DFT results

Compound	Space group	Functional	Result
monoclinic CaLa2CoNi	Pm	HSE06	density of states within about 0.4 eV of the Fermi energy 0.660 states/eV per atom; Γ-point frequency of the computational cell's topmost phonon branch 176.8 1/cm
tetragonal ScLaRu2Sn2	P4mm	PBEsol+DMFT	largest long-lived d-shell local moment in the paramagnetic state 0.037 μ_B; largest instantaneous d-shell magnetic moment 1.464 μ_B; quasiparticle mass enhancement 1/Z 1.053